{"formula": "Mg₂TiAl", "sg": "No. 22", "xc": "r²SCAN", "cell volume per atom [A^3/atom]": 19}
{"formula": "PdCuZnAl", "sg": "No. 216", "xc": "GGA-PBEsol", "density of states N(E) averaged over approximately EF ± 0.2 eV [states/eV per atom]": 0.273, "average electron speed at the Fermi level [10⁵ m/s]": 11.65, "modulus of rigidity (Hill average) [GPa]": 38.03, "VRH Young's modulus [GPa]": 105.3, "second-order elastic constant C11 [GPa]": 164.3, "second-order elastic constant C12 [GPa]": 146.2}